First-principles data

HSE06 hybrid DFT gives the Be-Ga pair (Be(Si)–Ga(Si)) in 4H-carborundum (ground-state structure at each charge state q) (remark: the spin is unsure; it may have changed its form; not checked against measurements) a Fermi level above EV at which the stable charge state changes between 0 and -1, with -2% biaxial strain in the (001) plane of 0.362 eV.